DFT results

formula, space group, case, method, remark, formation energy [eV]
Pt3SnSe8, C2/m, "neutral Se vacancy (site 3 of 4), relative to the pure elements, supercell of 24 atoms", rVV10, doubtful: it relaxed to a cell whose proportions differ from the given one's by over 8%, 1.84
Cu3PS4, P-43m, "neutral S antisite on the P site, relative to the pure elements, supercell of 32 atoms", PET-OMAD-S (machine-learned potential), -, 2.00
BiInPt5, P4/mmm, "neutral Pt vacancy (10-fold site), relative to the pure elements, supercell of 28 atoms", r2SCAN+SOC, doubtful: it includes the strain energy of another functional's geometry, 0.57
Pd8Ca3Ba, P3m1, "neutral Ca antisite on the Pd site (site 1 of 4), relative to the pure elements, supercell of 36 atoms", PBEsol, -, 0.50
Ga6NAs4Sb, Cm, "neutral Ga self-interstitial, relative to the pure elements, supercell of 36 atoms", r2SCAN, -, 0.61
Mg3Y3CuZnGa, P3, "neutral Ga-on-Y antisite, 27-atom cell, from the pure elements", HSE06, doubtful: it includes the strain energy of another functional's geometry, 1.60
RhNb5Ta2, I4/mmm, "neutral Rh vacancy, relative to the pure elements, supercell of 32 atoms", r2SCAN, -, 4.31
In6GaN7, R-3, "neutral H interstitial, 28-atom cell, from the pure elements", SevenNet-0 (machine-learned potential), -, 1.00